The (10-11) surface of RhPt4 in R-3m (4.8 Å film) was studied in PBEsol, where its work function Φ equals 5.8 eV.